DFT results

| formula | symmetry | system | theory | remark | result |
|---|---|---|---|---|---|
| clean (110) surface of Mo | - | reaction BCl3 → BCl2* + Cl* (dissociative adsorption), surface cell area 1.12 nm² | RPBE//r2SCAN+rVV10 | r2SCAN+rVV10 missed its lab check on barriers | activation energy from the adsorbed state 0.11 eV; energy of the transition state above the separated reactants -0.85 eV; reverse barrier 0.93 eV |
| fluorine-doped silicate glass (SiOF) with 7 at% F (Si36F8O68 supercell) | - | reaction Si-F + HBr → Si-Br + HF of one molecule with one Si-F bond, on average for 3 bonds taken as representative | r2SCAN on r2SCAN+rVV10 geometries | barely checked against measurements; the glass is a bond-switching model; probably about 0.2 eV too low, to judge by coupled cluster on molecules | transition-state energy relative to the gas-phase molecule and pristine glass 1.95 eV; activation energy relative to the molecule's lowest-energy state next to the bond 1.97 eV |
| bare Ru(0001) | - | reaction MoCl5 → MoCl4* + Cl* at a full inhibitor layer of acetylacetone (enol) (bound by Hacac → C5H7O2* + ½ H2; 2.5 per nm²), less one molecule per cell,, 1.57 nm² cell, gas at 10 Pa | transition-state theory on r2SCAN+rVV10 | not checked against measurements; with estimated vibrations | log10 kr (reverse reaction, kr in s⁻¹) at 400 °C 8.2; base-10 logarithm of the reactive sticking coefficient, 400 °C 0.0 |
| HI(a) → H(a) + I(a) dissociation step on the Al/Rh-terminated RhAl(110) facet | - | - | harmonic transition-state theory on optB88-vdW//rev-vdW-DF2 | the same calculation in rev-vdW-DF2 missed its lab check on barriers; the saddle is mainly another motion than the bond's breaking | log10(kf/s⁻¹) at 200 °C 12.1; log10(kf/s⁻¹) at 300 °C 12.2; log10(kf/s⁻¹) at 400 °C 12.2; log10 of the site-normalized backward rate constant in s⁻¹ at unit coverages, 300 °C -3.0; base-10 logarithm of the reactive sticking coefficient at 300 °C 0.0 |
| Y_Hf–V_O pair at the 180° (100) DW in polar o-phase Hf0.5Zr0.5O2 (Pca2_1) | - | tetragonal displacement pattern reversed, zero shift between polar layers, layered cation ordering alternating along the c axis, defect pair with q = +1 at (0, 0, 0) and (0.25, -0.25, -0.25) in nonpolar parent coordinates, O site of coordination number 3, areal pair density 1/(51 Å²) on the wall | r2SCAN+rVV10 | not checked against measurements; the defect changes its form as the wall passes; uncorrected for its images' field, which can attract the wall | absolute value of the defect energy difference between the two domains 0.155 eV |
| monoclinic (P21/c) ZrO2 with Al on 6.25% of the cation sites and compensating vacancies on 1.56% of the O sites | - | clamped to the polar phase's (001) plane at +2% biaxial strain, in its own lowest orientation, one quasi-random Zr30Al2O63 cell | LDA | not checked against measurements; the polar phase is strongly distorted | energy referenced to the polar Pca21 film -61.6 meV per formula unit |
| porous organosilicate glass (SiCOH) with two methyl groups to three Si (modelled as Si27C18O45H54) | - | one Kr atom, at one cell's bottleneck, centred 3.04 Å from the nearest atom of the undisturbed glass, closest contact Kr to H 3.08 Å, at the transition state | r2SCAN+rVV10 | the glass is a bond-switching model; what the saddle joins is unconfirmed; a lower path may be missing; the top is approximate, as no saddle converged | highest harmonic frequency of the guest (host atoms fixed) 30 cm-1; 2nd highest harmonic vibrational wavenumber of the guest in the rigid glass 30 cm-1 |
| clean Si(111)-2×2 with adatoms | - | reaction SiH3Cl(g) → SiH2Cl* + H* (dissociative adsorption; SiH2Cl goes to the Si rest atom and H to the Si adatom) at an adatom and the nearest rest atom (bare Si and bare Si), 1.54 nm² surface cell | transition-state theory on r2SCAN+rVV10 | this method missed its lab check on barriers | log10 of the barrier-crossing rate in s⁻¹ per vacant site from the gas phase at 400 °C and 1 Torr 0.4; log10 of the barrier-crossing rate in s⁻¹ per vacant site from the gas phase at 600 °C and 1 Torr 0.8; log10 of the barrier-crossing rate in s⁻¹ per vacant site from the gas phase at 800 °C and 1 Torr 1.1; log10 of the barrier-crossing rate in s⁻¹ per vacant site from the gas phase at 1000 °C and 1 Torr 1.3; log10 surface reaction rate constant (s⁻¹, from the adsorbed state, 400 °C) 7.6; log10 surface reaction rate constant (s⁻¹, from the adsorbed state, 600 °C) 8.4 |
| amorphous SiO2 on amorphous InGaZnO4 | - | Zn atom (bonded to 4 O at 1.90 to 2.05 Å; 2.4 Å from the defect's centre; 3.8 Å into the amorphous InGaZnO4 from the interface) at interstitial H (charge +1; 6.0 Å into the amorphous InGaZnO4 from the interface) in a stack | HSE06 ΔSCF | atoms' shifts narrowly missed their lab check; one small model of the interface | Zn 2p BE shift vs. the same atom without the defect 0.62 eV |
| amorphous mixed oxide of indium, gallium and zinc in the atomic proportions 1:1:4 | - | O atom (neighbours Ga at 1.82 Å (which has 4 O), Zn at 1.92 Å (4 O), In at 2.15 Å (4 O); 2.68 Å from the defect) at an O vacancy (charge +2; the missing O was bonded to 2 Ga and 1 Zn; nearest metals Zn at 2.6 Å, Ga at 3.0 Å, Zn at 3.1 Å, Ga at 3.1 Å and In at 3.1 Å) | r2SCAN with half a core hole | such values missed their lab check; a learned potential made the glass; includes a lasting rearrangement of the glass | chemical shift of the O K absorption edge onset vs. the same atom with the defect absent -0.31 eV; shift in the center of gravity of the O K-edge absorption relative to the same atom without the defect -0.03 eV |
| NiAl | Pm-3m, No. 221 | under uniaxial tension along [110], all other stress components relaxed | r2SCAN | - | frequency of the softest non-translational phonon mode in a small supercell under 7.5% tensile strain (negative values denote imaginary modes) 1.47 THz |
| Al | Fm-3m, No. 225 | under uniaxial tension along [111], all other stress components relaxed | r2SCAN | past the first instability in r2SCAN | elastic strain energy per atom under a tensile strain of 17.5% 122.2 meV/atom; elastic strain energy per atom under a tensile strain of 20% 150.3 meV/atom; elastic strain energy per atom under a tensile strain of 22.5% 178.9 meV/atom; elastic strain energy per atom under a tensile strain of 25% 207.5 meV/atom; elastic strain energy per atom under a tensile strain of 27.5% 235.9 meV/atom; elastic strain energy per atom under a tensile strain of 30% 263.6 meV/atom |
| gas-phase reaction RuCp(allyl)(CO) + NH3 → RuCp(NH2)(CO) + propene | - | - | transition-state theory on CCSD(T)//PBE0-D3(BJ) | not checked against measurements; the barrier from the reactants' complex may be much higher | log10 of the rate per molecule in s⁻¹ at a co-reactant partial pressure of 100 Pa and 200 °C -10.0; log10 of the rate per molecule in s⁻¹ at a co-reactant partial pressure of 100 Pa and 300 °C -7.8; log10 of the rate per molecule in s⁻¹ at a co-reactant partial pressure of 100 Pa and 400 °C -6.3 |
| BaPt5 | P6/mmm, No. 191 | r²SCAN geometry | PBEsol + Boltzmann transport with a constant mean free path | not checked against measurements | transverse orbital magnetoresistance ratio averaged over three axes for field times mean free path of 100 T nm 3.2 %; transverse orbital magnetoresistance ratio averaged over three axes for field times mean free path of 1000 T nm 60 %; orbital magnetoresistance with field parallel to current (average of three axes, B times mean free path = 100 T nm) 1.3 %; orbital magnetoresistance with field parallel to current (average of three axes, B times mean free path = 1000 T nm) 14 % |
| Mo(HCl)(NH)Cl3 adsorbed on the Mo/N-terminated (001) surface of β-Mo2N | - | - | rev-vdW-DF2 | - | minimum Mo(ads)-Mo(surf) bond distance 2.83 Å; minimum bond length from adsorbed-species chlorine to surface molybdenum 2.46 Å; minimum bond length from adsorbed-species nitrogen to surface molybdenum 2.01 Å; largest Mo-Cl bond length inside the adsorbate 2.73 Å; d(Cl–H) in the adsorbate 1.30 Å; d(Mo–N) in the adsorbate 1.88 Å |
| amorphous indium gallium oxide (3:1 In:Ga) with one O replaced by N | - | O site originally coordinated by Ga (2.01 Å) and three In (2.07, 2.08 and 2.28 Å) | DD-PBE0 | a learned potential made the glass; not checked against measurements, and a related check on crystals missed; one site in one model | reaction energy for filling the oxygen vacancy with ½N2 (charge state 0 → -1, Fermi level at the CBM, negative if favorable) 0.60 eV; reaction energy for filling the oxygen vacancy with ½N2 (charge state +2 → -1, Fermi level at the CBM, negative if favorable) 0.57 eV |
| splitting of a free TiCl2(OH)2 molecule into neutral TiCl(OH)2 and Cl fragments | - | - | r2SCAN-D4//ωB97X-D3(BJ) | not checked against measurements | BDE(0 K) 4.36 eV |
| fluorinated beta-Ga2O3(010), 11.6 F/nm² | - | reaction Ga* + 3 F* + 2 NMe3(g) → Ga vacancy + GaF3(NMe3)2(g) at a top Ga atom (originally bonded to 3 F and 2 O), surface unit cell of 1.37 nm² | ωB97M-V//r2SCAN+rVV10 | not checked against measurements; the surface is metastable, as it has a lower form | energy of the overall reaction per atom removed 1.83 eV |
| ZrCp(NMe2)3 adsorbed on bare MgO(100) | - | molecular adsorption, coverage 0.71 nm⁻² | r2SCAN+rVV10 | a bond of the surface opens | min. d(N–Mg), adsorbate N to surface Mg 2.28 Å; min. d(Zr–O), adsorbate Zr to surface O 2.27 Å; largest change in d(Zr–C) from the free to the adsorbed molecule 0.185 Å; largest change in d(Zr–N) from the free to the adsorbed molecule 0.149 Å; largest C-C bond length change, adsorbed minus free molecule -0.015 Å |
| TiN | Fm-3m, No. 225 | (110)[1-10] shear at a constant hydrostatic pressure of 4 GPa, other stress components relaxed, stress and strain relative to the hydrostatic state | r2SCAN | - | normal strain εn across the shear plane at γ = 1.4% 0.0 %; normal strain εn across the shear plane at γ = 3.5% 0.2 %; normal strain εn across the shear plane at γ = 7% 0.7 %; normal strain εn across the shear plane at γ = 10.5% 1.5 % |
| reaction IrO(cod)* → Ir(cod)* + O* on Ir(211) | - | cod: 1,5-cyclooctadiene | harmonic transition-state theory on r2SCAN+rVV10//rev-vdW-DF2 | the same calculation in rev-vdW-DF2 missed its lab check on barriers | log10(kf/s⁻¹) at 200 °C 8.3; log10(kf/s⁻¹) at 300 °C 9.2; log10(kf/s⁻¹) at 400 °C 9.9; log10 of the site-normalized backward rate constant in s⁻¹ at unit coverages, 300 °C 2.8 |
| [Zr(C2H5O2)(OH)3(H2O)] dissolved in water | - | octahedral, singlet, ligand bound by 1 alcohol O and 1 alcohol OH, protonated at coordinated alcohol O; ligand, in any protonation state: ethylene glycol | ωB97M-V/SMD//B3LYP-D4 with 12 explicit outer waters | - | sum of IAO charges on the outer-shell water molecules -0.04 e |
| amorphous SiO2 with 4.1 OH/nm² | - | reaction O-H* + HfCp2Cl2 → O-Hf(C5H5)Cl2* + CpH (HfCp2Cl2 = dichlorobis(cyclopentadienyl)hafnium) at a full inhibitor layer of (dimethylamino)trimethylsilane (bound by SiMe3(NMe2) + H* → SiC3H9* + C2H7N; 2.8 per nm²), 1.45 nm² surface unit cell | optB88-vdW//r2SCAN+rVV10 | not checked against measurements; one patch of a glass that a learned potential made; the slab has a lower form | ΔEr for non-interacting reactants going to non-interacting products 0.56 eV |
| a Si dangling bond (backed by three O) with added O near the interface of SiO2 on the polar faces of 4H-SiC | - | 4.6 Å into the amorphous SiO2 from interface 1, the Si face, (0001), of 4H-SiC against SiO2 | HISS | one site in one model; shallow levels aren't counted; a lower structure may be missing; the passivant also bonds to other atoms | favoured charge state with the Fermi energy at the 4H-SiC VBM 0.00 e; q at EF = E_CBM (4H-SiC) -1 e |
| HfCl3* on Si-terminated HfSi(210) (cell axes b < c < a) | - | - | RPBE//rev-vdW-DF2 | the same calculation in rev-vdW-DF2 missed its lab check on binding energies | free energy of adsorption with harmonic vibrational contributions at 200 °C and 10 Pa -1.23 eV; free energy of adsorption with harmonic vibrational contributions at 300 °C and 10 Pa -0.95 eV; free energy of adsorption with harmonic vibrational contributions at 400 °C and 10 Pa -0.68 eV |
| a 3-layer stack of InSe in AbbA BccB AbbA stacking | - | sites lettered from the bottom, anions in capitals, in an applied vertical field D/ε0, positive upward, atoms held fixed, steps are vacuum above minus below, without the applied field's own drop | HSE06 on r2SCAN+rVV10 geometries | not checked against measurements | step in electrostatic potential at an applied E-field of -2 V nm⁻¹ -4290.1 mV; step in electrostatic potential at an applied E-field of 0 V nm⁻¹ 0.0 mV; step in electrostatic potential at an applied E-field of 2 V nm⁻¹ 4290.3 mV |
| CH3CH2CH2C/C54-TiSi2(131) (Si/Ti-terminated, axis convention a < b < c) | - | - | RPBE//rev-vdW-DF2 | the same calculation in rev-vdW-DF2 missed its lab check | formation energy relative to CH4(g) and H2(g) 3.73 eV |
| amorphous HfO2 at zero adsorbate coverage | - | ligand transfer O* + COCl2 → O-COCl* + Cl*, which hands Cl to a top Hf atom (originally bonded to 5 O), surface unit cell of 1.19 nm² | r2SCAN+rVV10 | one patch of a glass that a learned potential made | Bader charge of the reacting O at the TS -1.24 e; Bader charge of the reacting Hf at the TS 2.68 e; Bader charge of the reacting C at the TS 1.49 e; Bader charge of the reacting Cl at the TS -0.31 e |
| gaseous ZnEt2(OH2) | - | name: aquadiethylzinc | PBE0-D3(BJ)//ωB97X-D3(BJ) | not checked against measurements; the ion is at best metastable | vertical detachment energy of the anion (weakly bound fragments) 0.68 eV |
| Er-doped tetragonal (P42/nmc) HfO2 with Er on 12.5% of cation sites and compensating vacancies on 3.12% of O sites | - | no applied stress, one SQS realization with cell contents Hf28Er4O62 | HSE06 | not checked against measurements; the tetragonal cell is distorted, and is tetragonal only on average | shortest lattice parameter of the pseudocubic cell 5.111 Å; intermediate-length cell edge in the pseudocubic setting 5.113 Å; length of the longest pseudocubic cell edge 5.139 Å |
| Pd on S's site in free-standing monolayer 2H-WS2 | - | - | r2SCAN+rVV10 | not checked against measurements | formation energy when neutral (from fcc Pd and α-S) 2.93 eV |
| gas-phase reaction GeCl4(NCMe) → GeCl4 + MeCN | - | NCMe: acetonitrile | CCSD(T)//PBE0-D3(BJ) | not checked against measurements; a ligand is only loosely held | BDE at 298 K 7.5 kJ mol⁻¹ |